First-principles data

hexagonal 2H-WSe2 (P63/mmc) with Se sites 1% occupied by N (3.2×10²⁰ dopants/cm³) (bulk layered crystal, periodic array of neutral dopants, at the undoped r2SCAN+rVV10 lattice) was studied in r2SCAN+rVV10 (remark: not checked against measurements), where its mean linear strain ε_lin if the fixed-cell constraint were released equals -0.089 %, its stress-free strain along c equals -0.079 %, its strain ⊥ c expected on cell optimisation equals -0.094 %, its linear lattice strain per unit dopant concentration equals -2.77 Å^3 and its calculated Eg(strained) − Eg(unstrained) for the dopant-induced lattice strain alone equals -0.003 eV.

hexagonal 2H-WS2 (P63/mmc) with S sites 2.08% occupied by I (7.7×10²⁰ dopants/cm³) (bulk layered crystal, periodic array of neutral dopants, at the undoped r2SCAN+rVV10 lattice) was studied in r2SCAN+rVV10 (remark: not checked against measurements), where its mean linear strain ε_lin if the fixed-cell constraint were released equals 0.411 %, its stress-free strain along c equals 0.995 %, its strain ⊥ c expected on cell optimisation equals 0.119 %, its linear lattice strain per unit dopant concentration equals 5.36 Å^3 and its calculated Eg(strained) − Eg(unstrained) for the dopant-induced lattice strain alone equals 0.050 eV.

Within DFT (r2SCAN), ZnSe (F-43m) with Cu on 3.12% of the Zn sites (6.9×10²⁰ cm⁻³) (periodic array of neutral dopants, at the undoped r2SCAN lattice) (remark: not checked against measurements) is found to have a mean linear strain ε_lin if the fixed-cell constraint were released of -0.118 %, a linear lattice strain per unit dopant concentration of -1.72 Å^3 and a calculated Eg(strained) − Eg(unstrained) for the dopant-induced lattice strain alone of 0.015 eV.

α-Ga2O3 in space group R-3c with Sn on 1.56% of its Ga sites, N(Sn) = 6.5×10²⁰ cm⁻³ (periodic array of neutral dopants, at the undoped r2SCAN lattice) was studied in DFT (r2SCAN) (remark: not checked against measurements), where its mean linear strain ε_lin if the fixed-cell constraint were released equals 0.274 %, its stress-free strain along c equals 0.250 %, its strain ⊥ c expected on cell optimisation equals 0.286 %, its linear lattice strain per unit dopant concentration equals 4.22 Å^3 and its calculated Eg(strained) − Eg(unstrained) for the dopant-induced lattice strain alone equals -0.092 eV.

heavily germanium-doped GaP (F-43m, 1.5×10²¹ dopant atoms/cm³ on 6.25% of the gallium sites) (periodic array of neutral dopants, at the undoped r2SCAN lattice) was studied in DFT (r2SCAN) (remark: not checked against measurements; rough, as the carriers share unlike valleys), where its mean linear strain ε_lin if the fixed-cell constraint were released equals 0.122 %, its linear lattice strain per unit dopant concentration equals 0.79 Å^3 and its calculated Eg(strained) − Eg(unstrained) for the dopant-induced lattice strain alone equals 0.006 eV.

Within DFT (r2SCAN), GaAs (space group F-43m) doped with 3.4×10²⁰ cm⁻³ Hg occupying 1.56% of the Ga sublattice (periodic array of neutral dopants, at the undoped r2SCAN lattice) is found to have a mean linear strain ε_lin if the fixed-cell constraint were released of 0.110 % and a linear lattice strain per unit dopant concentration of 3.22 Å^3.

Within DFT (r2SCAN), Si3Ge (P-4m2) with a substitutional Tl concentration of 7.5×10²⁰/cm³ (6.25% of Ge lattice sites) (ordered alloy, periodic array of neutral dopants, at the undoped r2SCAN lattice) (remark: not checked against measurements) is found to have a mean linear strain ε_lin if the fixed-cell constraint were released of 0.264 %, a stress-free strain along c of 0.438 %, a strain ⊥ c expected on cell optimisation of 0.178 %, a linear lattice strain per unit dopant concentration of 3.51 Å^3 and a calculated Eg(strained) − Eg(unstrained) for the dopant-induced lattice strain alone of 0.005 eV.

ZnTe (space group F-43m) doped with 2.8×10²⁰ cm⁻³ Sb occupying 1.56% of the Te sublattice (periodic array of neutral dopants, at the undoped r2SCAN+rVV10 lattice) was studied in DFT (r2SCAN) (remark: not checked against measurements), where its mean linear strain ε_lin if the fixed-cell constraint were released equals -0.017 %, its linear lattice strain per unit dopant concentration equals -0.60 Å^3 and its calculated Eg(strained) − Eg(unstrained) for the dopant-induced lattice strain alone equals 0.003 eV.

Within DFT (r2SCAN), cubic BN (F-43m) with Sn/(Sn+B) = 1.56% (1.3×10²¹ cm⁻³) (periodic array of neutral dopants, at the undoped r2SCAN lattice) (remark: not checked against measurements) is found to have a mean linear strain ε_lin if the fixed-cell constraint were released of 0.741 %, a linear lattice strain per unit dopant concentration of 5.57 Å^3 and a calculated Eg(strained) − Eg(unstrained) for the dopant-induced lattice strain alone of -0.029 eV.

ZnO (P63mc) with Ca on 1.39% of the Zn sites (5.9×10²⁰ cm⁻³) (periodic array of neutral dopants, at the undoped r2SCAN lattice) was studied in DFT (r2SCAN) (remark: not checked against measurements), where its mean linear strain ε_lin if the fixed-cell constraint were released equals 0.171 %, its stress-free strain along c equals 0.081 %, its strain ⊥ c expected on cell optimisation equals 0.215 %, its linear lattice strain per unit dopant concentration equals 2.90 Å^3 and its calculated Eg(strained) − Eg(unstrained) for the dopant-induced lattice strain alone equals -0.006 eV.